CuTaS3(102) surface (Pnma, #62), S termination above S, from the bulk band edges by HSE → electron affinity 5.19 eV
ScAu3(010) surface (Pmmn, #59), a half layer of ScAu termination above 2 Au by r²SCAN → tensile surface stress averaged over directions 1.1 N/m
zircon-type ZrSiO4, Ge_i diffusion, q = +4 by HSE (remark: r2SCAN's barrier changed by +0.51 eV from the smaller supercell to the larger, so it may not be converged in the cell's size) → migration barrier (along [0 0 1]) 1.29 eV
Ca3Al3NbSi2O14 (P321), B on Si's site, in the growth that favours it most by r2SCAN with HSE06 band edges → formation energy with Fermi level in mid gap 0.58 eV
4H-silicon carbide, Ti_Si-v_Si by HSE (remark: Ti_Si–v_Si can rearrange into a lower defect) → transition level above valence band (-2/-3) 2.61 eV, transition level below conduction band (-2/-3) 0.53 eV
beta-gallium telluride, self-trapped hole (STH) by r2SCAN+rVV10 (remark: no self-trapped carrier was found) → trapping energy 0.00 eV
BaSn0.2Zr0.8(PO4)2 (C2/m, #12), statistically disordered mixed crystal by HSE → gaps to the conduction edge at other points (near k = (0.28, 0, −0.18)) 6.27 eV, gaps to the conduction edge at other points (zone-boundary point k = (0, 0, 0.5)) 6.29 eV
ordered Ge0.5Si0.5S2(110) surface (I-4, #82), S termination above SiS2, from the bulk band edges by HSE → electron affinity 3.99 eV
YPtAl(100) surface (Pnma, #62), Y termination above Al by r²SCAN → tensile surface stress averaged over directions 1.4 N/m
DyCd3 (Cmcm), (010) surface, ending in Cd over Dy by r²SCAN → tensile surface stress averaged over directions 0.5 N/m
Sc3Se4(001) surface (C2/m, #12), Se termination above Sc by r²SCAN → outer atoms move out from slab middle (Se) -0.02 Å
double perovskite Sr2InTaO6, Ta_In defect by r2SCAN with HSE06 band edges (remark: further charges may be stable) → transition level above valence band (+2/+1) 4.79 eV, transition level below conduction band (+2/+1) 1.05 eV, transition level above valence band (+1/0) 4.95 eV, transition level below conduction band (+1/0) 0.90 eV, transition level above valence band (0/-1) 5.15 eV, transition level below conduction band (0/-1) 0.70 eV
ordered Hf0.5Zr0.5O2 (Pc, #7), F_O-v_Zr, atomically ordered alloy by HSE (remark: F_O–v_Zr(+1) can rearrange into a lower defect; the host may rearrange around F_O–v_Zr(+1); F_O–v_Zr can rearrange into a lower defect) → net spin moment (charge +1) 0 μB
ordered Sr0.5Ca0.5TiO3(210) surface (Pmc2_1, #26), O termination above O, O and SrCaTi2 by r²SCAN → surface energy 1.26 J/m2
Ta0.25Nb1.75O5 (C2/c), random alloy by HSE → gaps to the conduction edge at other points (near k = (0.17, 0.44, −0.08)) 4.21 eV, gaps to the conduction edge at other points (zone-boundary point k = (0.5, 0.5, 0)) 4.26 eV, gaps to the conduction edge at other points (near k = (0, 0.56, 0)) 4.26 eV, gaps to the conduction edge at other points (zone-boundary point k = (1, 0, 0)) 4.36 eV
Hf2N2S (Immm, #71), P_S defect by HSE (remark: further charges may be stable) → transition level above valence band (+1/-1) 0.85 eV, transition level below conduction band (+1/-1) 2.35 eV
Ga2TeS2 (I4_1md, #109), S_i defect by r2SCAN+rVV10 with HSE06 band edges → unpaired electrons (charge +1) 1, unpaired electrons (charge 0) 0.00, unpaired electrons (charge -2) 0.00
lithium manganese oxide(110) surface (C2/m, #12), a half layer of Mn termination above Li by r2SCAN+U → moment within spheres of topmost atoms (Mn) 3.87 μB
stannite CZTS(110) surface, Cu2S2 termination above ZnSnS2 by r²SCAN → work function 5.74 eV; vs expt.: Cu2ZnSnS4 (I-4): work function 4.68 eV (single crystal, slight residual surface contamination, XPS)
ZnNi4O8 (R-3m), (0001) surface, ending in half a plane of Zn over 4 O by r²SCAN → outer atoms move out from slab middle (Zn) -0.26 Å
ilmenite-type MgGeO3 (R-3), Mg on Ge's site, in the growth that favours it most by r2SCAN with HSE06 band edges (remark: further charges may be stable) → formation energy with Fermi level at valence band top (charge -1) 5.72 eV, formation energy with Fermi level at valence band top (charge -2) 8.25 eV
Sc2Fe3Al (P63/mmc), (10-10) surface, ending in Sc2Fe over 2 Fe by r²SCAN → moment within spheres of topmost atoms (Fe) 2.77 μB
NaMnF4 (P21/c), (001) surface, ending in F over F and NaMn by r2SCAN+U → outer atoms move out from slab middle (F) -0.12 Å
cooperite (platinum(II) sulfide), S_i defect, optimal growth conditions for forming the defect by r2SCAN with HSE06 band edges → formation energy with Fermi level at valence band top (charge +2) 2.16 eV, formation energy with Fermi level at valence band top (charge +1) 2.88 eV, formation energy with Fermi level at valence band top (charge 0) 3.62 eV